r²SCAN gives the recoil ejection of H from the surface of H-passivated Si(110) (initially one H per top-layer Si) with HF added at a coverage of 2.4 nm⁻² (kick along the outward normal to the H atom, which has 1 H-Si bond to the surface and lies 0.70 Å below the highest atom, 1.25 nm² cell at 0 K) (remark: Bader's method divides the host's own bonds unreliably) an average net atomic charge (Bader) per Si atom bonded to it before the recoil is applied of 1.32 e.